Simulation summary

Li₂NaS₄Ta [No. 111] by PBEsol0 => calculated direct gap Eg,dir 4.959 eV
NbV₃W₂ [No. 156] by PBEsol => aggregate compressional wave velocity VP 5.121 km/s, vt (polycrystal) 2.170 km/s, ΘD (elastic) 298.7 K
MgPbSSe [No. 186], at 1 GPa by rVV10 (remark: without LO-TO splitting) => highest optical phonon frequency at Γ 324 cm-1
HfNb₄Ta₄V [No. 2] by PBEsol => density ρ 12.57 g/cm^3, nearest-neighbor distance averaged over all atoms 2.785 Å, a 5.416 Å, unit-cell edge length b 5.429 Å, c-axis lattice parameter 7.139 Å, V–neighbour distance averaged over the 14 closest atoms 3.010 Å